| crystal | case | method | remark | result |
|---|---|---|---|---|
| bare, unpassivated NiSi(010) (space group No. 62, Pnma setting, b shortest) | I atom (in HfI2; bonded to Hf, and to Ni of the surface; one of 2 alike) of reacted HfI4 (split into HfI2 (on Ni and Si), I (on Ni) and I (on Si)), surface coverage 0.89 nm⁻² | r2SCAN ΔSCF on r2SCAN+rVV10 geometries | not checked against measurements; the thin slab distorts; the surface is metastable, as it has a lower form; other products may be lower | BE(I 3d5/2) + Φ(adsorbate-free surface) − BE(I 3d5/2, I bonded to Hf in HfI4 gas) -2.28 eV; I 3d5/2 BE shift, initial-state part (adsorbate-free surface WF added, reference: I bonded to Hf in gas-phase HfI4) -0.08 eV; I 3d5/2 BE shift due to final-state effects, referenced to I bound to Hf in HfI4 vapor (WF of the adsorbate-free surface added to the BE) -2.20 eV |
| bare hexagonal La2O3(0001) | I atom (bonded to 3 La of the surface) of reacted SiH2I2 (split into H2ISi (on La and O) and I (on La)), coverage 0.83 per nm² | HSE06 ΔSCF on r2SCAN+rVV10 geometries | not checked against measurements; other products may be lower; a little less sure, as it converged slowly | I 3d5/2 binding energy shift relative to I bonded to Si in gas-phase SiH2I2 -3.15 eV |